ZrPdZn$_2$ (space group #11) / r2SCAN meta-GGA / mean Bader charge on zirconium atoms: 1.56 e / mean Bader charge on palladium atoms: -1.20 e / mean Bader charge on zinc atoms: -0.18 e
Ta$_8$VGa$_2$ (space group #12) / r2SCAN meta-GGA / Ta 5d projected DOS at the Fermi level (states/eV per Ta atom): 0.78 / V 3d projected DOS at the Fermi level (states/eV per V atom): 0.96 / Ga 4s projected DOS at the Fermi level (states/eV per Ga atom): 0.054 / Ga 4p projected DOS at the Fermi level (states/eV per Ga atom): 0.34